Q: What does r²SCAN+rVV10 give for In3GaBr4 (Pmma)?
A: The net magnetization is 0.00 Bohr magnetons per atom.

Task: estimate the HSE06 result for the calcium gallium aluminum selenide CaGaAlSe4 (I-4, No. 82).
Answer: net magnetization 0.00 Bohr magnetons per atom

Task: estimate the r²SCANh result for Ba2AlSbO6 (P-3m1, No. 164).
Answer: enthalpy of formation -2.63 eV atom⁻¹

Q: What does r2SCAN give for intermetallic Ca4Ga3 (P4/nmm, No. 129)?
A: The largest atom-resolved magnetic moment is 0.21 μB, the saturation magnetisation μ_0M_s is 0.06 T, the absolute value of the spin polarization at EF is 61 % and the ferromagnetic stabilization energy relative to the lowest competing magnetic order is 12.9 meV per magnetic atom.

Task: estimate the r2SCAN result for intermetallic GdMg3 (Fm-3m, No. 225).
Answer: ρ_calc 3.87 g/cm³, cohesive energy Ec 2.39 eV atom⁻¹ and DOS at the Fermi level 0.36 per eV per atom

Task: estimate the r2SCAN result for intermetallic Y2Fe15Ga2 (R-3m, No. 166).
Answer: ρ_calc 7.20 g/cm³, energy above the convex hull of competing phases 138 meV per atom, cohesive energy Ec 4.44 eV atom⁻¹ and DOS at the Fermi level 0.60 per eV per atom

Task: estimate the PBEsol+DMFT at 600 K with a fixed double counting result for the thorium manganese copper germanide ThMnCuGe2 (P4_2/mmc, No. 131) (double counting: fixed, kelvin: 600).
Answer: DMFT magnetic-ion character of the band-edge states (lesser of the two edge values, 0 if there is no gap or a broad band defines it) 0.0 %

Task: estimate the PBEsol result for LiCaC2N (Cm).
Answer: ρ_calc 2.32 g/cm³

Task: estimate the PBE result for the lanthanum hafnium tantalum oxide LaHf3TaO10 (Cm, No. 8).
Answer: net magnetization 0.00 Bohr magnetons per atom

Task: estimate the r²SCAN+U result for Mn3O4(OH)2 (C2, No. 5).
Answer: bulk modulus K 155 GPa

Q: What does r²SCAN+rVV10 give for Mg2H2O (P-3m1)?
A: The ρ_calc is 2.23 g/cm³, the energy above the convex hull of competing phases is 58 meV per atom and the cohesive energy Ec is 3.55 eV atom⁻¹.

Q: What does r2SCAN give for Ta3Co2SiC (Fd-3m, No. 227) (remark: the magnetic order is undecided)?
A: The net magnetization is 0.29 Bohr magnetons per atom.

Task: estimate the PBE result for intermetallic Sc2Al7 (C2/m, No. 12).
Answer: bulk modulus K 80 GPa

Experimentally, Nb3Si (Ti3P type, P42/n) has a density of 7.53 g/cm³.
Q: What does PBE give for A15 Nb3Si?
A: The ρ_calc is 7.63 g/cm³, the energy above the convex hull of competing phases is 88 meV per atom, the cohesive energy Ec is 6.75 eV atom⁻¹ and the DOS at the Fermi level is 1.45 per eV per atom.

Task: estimate the r²SCAN+rVV10 result for Cs2GeI4 (Fmm2, No. 42).
Answer: net magnetization 0.00 Bohr magnetons per atom

Task: estimate the r²SCAN+rVV10 result for ThCCl (C2/m).
Answer: atomic volume 21.7 Å³ per atom

Task: estimate the rev-vdW-DF2 result for SrGe2Br6 (R3, No. 146).
Answer: enthalpy of formation -1.07 eV atom⁻¹

Task: estimate the r2SCAN result for Hf3Os3Si2As (P-6).
Answer: net magnetization 0.00 Bohr magnetons per atom

Task: estimate the r2SCAN result for YCo3Ga2 (P6/mmm).
Answer: net magnetization 0.00 Bohr magnetons per atom

Task: estimate the HSE06 result for the cesium potassium sodium fluoride Cs6K20NaF27 (Fm-3m, No. 225).
Answer: enthalpy of formation -2.74 eV atom⁻¹

Q: What does PBE give for TiV (Pm-3m)?
A: The largest atom-resolved magnetic moment is 1.62 μB, the saturation magnetisation μ_0M_s is 0.00 T, the absolute value of the spin polarization at EF is 0.0 % and the ferromagnetic stabilization energy relative to the lowest competing magnetic order is -109 meV per magnetic atom.

Task: estimate the PBE result for TaSCl3 (Immm, No. 71).
Answer: atomic volume 31.3 Å³ per atom

Task: estimate the r2SCAN result for Ti2Fe3P (P63/mmc).
Answer: ρ_calc 6.43 g/cm³, energy above the convex hull of competing phases 55 meV per atom, cohesive energy Ec 5.01 eV atom⁻¹ and DOS at the Fermi level 0.48 per eV per atom

When CaGeO3 (Pnma) is measured, the bulk modulus is 194 GPa (GdFeO3-type perovskite, isothermal, from high-pressure compression).
Task: estimate the r2SCAN result for calcium metagermanate perovskite (Pnma, No. 62).
Answer: bulk modulus K 199 GPa